First-principles data

Cl-terminated Si(110), band of the Si-Cl stretch of Cl bonded to Si (one mode per cell) at the reacting site before the step H(g) + Cl* → HCl(g) (at a surface Si atom), simulation cell of 1.3 nm² by DFT (PBEsol) => mean length of the stretching bonds 2.053 Å
alpha-cristobalite SiO<sub>2</sub> (101) surface carrying 4.9 × 10¹⁴ single silanols/cm², band of the Hf-N stretch of N bonded to two C and Hf (mixed with the rock of CH3 bonded to N; one mode per cell) at the reacting site before the step O-Hf(C5H5)(NMe2)2* → O-HfH(C5H5)(NMe2)* + MeN=CH2 (earlier: HfCp(NMe2)3 binds at O-H and loses NMe2 as HNMe2), simulation cell of 1.6 nm² by r2SCAN+rVV10 => mean length of the stretching bonds 2.011 Å, Cartesian force constant between the bond's two atoms (along the bond) 19.5 eV/Å², share of the named motion in the band 43 %
β-phase Si<sub>3</sub>N<sub>4</sub> (0001) surface with areal densities of 6.0 NH<sub>2</sub>/nm² and 6.0 NH/nm², band of the N-H stretch of hydrogen-bonded NH bonded to two Si (2 modes per cell) at the reacting site after the step N-H* + SiMe2(NMe2)2 → N-SiMe(NMe2)2* + CH4, simulation cell of 1.5 nm² by rev-vdW-DF2 (remark: the product may have lower forms) => mean length of the stretching bonds 1.035 Å
amorphous Al2O3 with 7.2 OH per nm², band of the O-H stretch of hydrogen-bonded OH bonded to two Al (one mode per cell), 1.1 nm² cell by rev-vdW-DF2 (remark: one small patch, and a learned potential made the glass) => mean length of the stretching bonds 0.996 Å
otherwise H-covered Ge(001)-2×1, with its top layer of Si, band of the Si-Cl stretch of Cl bonded to Si (one mode per cell) at the reacting site before the step Cl* + H* → HCl(g) (with both atoms from the first of two neighbouring top atoms that aren't dimerised (SiH-Cl and SiH-H); each site atom also has an outer H), simulation cell of 2.6 nm² by r2SCAN+rVV10 => mean length of the stretching bonds 2.071 Å, Cartesian force constant between the bond's two atoms (along the bond) 13.8 eV/Å²
clean Si0.25Ge0.75(001)-2×1, band of the antisymmetric Si-H stretch of SiH3 bonded to Si (one mode per cell) at the reacting site after the step SiH4(g) → SiH3* + H* (at the two atoms of one dimer (bare Si and bare Si)), simulation cell of 2.5 nm² by rev-vdW-DF2 (remark: the product may have lower forms) => mean length of the stretching bonds 1.497 Å
amorphous Ta<sub>2</sub>O<sub>5</sub> surface model (OH coverage = 4.7 nm⁻²), band of the O-H stretch of hydrogen-bonded OH bonded to Ta (one mode per cell), simulation cell of 1.3 nm² by r2SCAN+rVV10 (remark: one small patch, and a learned potential made the glass) => mean length of the stretching bonds 0.979 Å, Cartesian force constant between the bond's two atoms (along the bond) 41.9 eV/Å², hydrogen-bond length from H to O 1.94 Å
hydroxylated (-111) surface of monoclinic HfO<sub>2</sub> with 2.3 terminal OH/nm² and 2.3 bridging OH/nm², band of the Hf-Cl stretch of Cl bonded to Hf (mixed with the skeletal bend at Hf bonded to seven O; 2 modes per cell) at the reacting site after the step O-HfCl3* + H2O → O-HfCl2(OH)* + HCl (earlier: HfCl4 binds at O-H and loses Cl as HCl), simulation cell of 1.3 nm² by r2SCAN+rVV10 (remark: the product may have lower forms) => mean length of the stretching bonds 2.353 Å, Cartesian force constant between the bond's two atoms (along the bond) 12.7 eV/Å²